Calculated properties

crystal & space group & system & method & electron affinity (EA) [eV] \\
\hline
(100)-oriented ordered Mg0.4Hg0.2Zn0.4Se surface & I-4m2 & 8.3-Å-thick slab & hybrid DFT (HSE06) & 3.84 \\